Calculated properties

Ti on Ta's site in amorphous Ta39Al14N47, mean over sites; PBEsol on r2SCAN geometries (remark: not checked against measurements; a learned potential made the glass; sites were chosen for an easy hop of the host's atom); binding energy of the solute–V_Ta pair at neighbouring sites (positive = bound) -0.21 eV; activation barrier for a jump into an adjacent vacant Ta site 1.03 eV; Q − Q_self for the vacancy hop, with Ta as the self-diffusing atom (barrier difference less binding) -0.28 eV
substitutional copper on an tantalum site in a-Ta₄N, averaged over sites; PBEsol on r2SCAN geometries (remark: not checked against measurements; a learned potential made the glass; sites were chosen for an easy hop of the host's atom); binding energy of the solute–V_Ta pair at neighbouring sites (positive = bound) 0.00 eV; Q − Q_self for the vacancy hop, with Ta as the self-diffusing atom (barrier difference less binding) -0.16 eV
substitutional yttrium on an tantalum site in a-Ta₂N, averaged over sites; r2SCAN (remark: not checked against measurements; a learned potential made the glass; only 1 site gave a value; sites were chosen for an easy hop of the host's atom); binding energy of the solute–V_Ta pair at neighbouring sites (positive = bound) 1.02 eV
substitutional tin on an tantalum site in a-TaB₂, averaged over sites; RPBE on r2SCAN geometries (remark: not checked against measurements; a learned potential made the glass; only 2 sites gave a value; sites were chosen for an easy hop of the host's atom); binding energy of the solute–V_Ta pair at neighbouring sites (positive = bound) 0.68 eV
substitutional silicon on an tantalum site in a-TaB₂, averaged over sites; RPBE on r2SCAN geometries (remark: not checked against measurements; a learned potential made the glass; sites were chosen for an easy hop of the host's atom); binding energy of the solute–V_Ta pair at neighbouring sites (positive = bound) 0.18 eV; activation barrier for a jump into an adjacent vacant Ta site 0.53 eV
substitutional silicon on an tantalum site in a-Ta₅₀N₃₂O₁₈, averaged over sites; r2SCAN (remark: not checked against measurements; a learned potential made the glass; some hops don't start from their lowest state; some hops differ from the host atom's; only 2 sites gave a value; sites were chosen for an easy hop of the host's atom); binding energy of the solute–V_Ta pair at neighbouring sites (positive = bound) 0.34 eV; Q − Q_self for the vacancy hop, with Ta as the self-diffusing atom (barrier difference less binding) -1.06 eV
substitutional zinc on an tantalum site in a-Ru₃₇Ta₃₇N₂₆, averaged over sites; PBEsol on r2SCAN geometries (remark: not checked against measurements; a learned potential made the glass; only 2 sites gave a value; sites were chosen for an easy hop of the host's atom); binding energy of the solute–V_Ta pair at neighbouring sites (positive = bound) -0.33 eV
substitutional magnesium on an tantalum site in a-Ta₅₀N₃₂O₁₈, averaged over sites; r2SCAN (remark: not checked against measurements; a learned potential made the glass; sites were chosen for an easy hop of the host's atom); binding energy of the solute–V_Ta pair at neighbouring sites (positive = bound) 0.04 eV; Q − Q_self for the vacancy hop, with Ta as the self-diffusing atom (barrier difference less binding) -1.17 eV
V on Ta's site in amorphous TaB2, mean over sites; RPBE on r2SCAN geometries (remark: not checked against measurements; a learned potential made the glass; sites were chosen for an easy hop of the host's atom); binding energy of the solute–V_Ta pair at neighbouring sites (positive = bound) -0.16 eV; activation barrier for a jump into an adjacent vacant Ta site 1.26 eV; Q − Q_self for the vacancy hop, with Ta as the self-diffusing atom (barrier difference less binding) -0.41 eV